Computed values

Calculations on S on Sb's site in zinc-blende GaSb in F-43m (charge +1, atom: Sb with 4 Ga at 2.65 to 2.68 Å, 4.3 Å from the defect) with r²SCAN yield a Bader charge of Sb (ground state) of -0.31 e and a change in the Bader charge of Sb (from the perfect crystal) of 0.00 e.

With r²SCAN, we obtain for diffusion of interstitial Sb in nickel monosilicide (NiSi) in Pnma, No. 62 (axes b < a < c) a Bader charge of Sb (in the lowest state) of 0.38 e, a magnetic moment of Sb (in the lowest state) of 0 μB, a relaxation volume (in the lowest state) of 29.8 Å³, a shortest Sb-Ni distance (in the lowest state) of 2.41 Å and a shortest Sb-Si distance (in the lowest state) of 2.79 Å.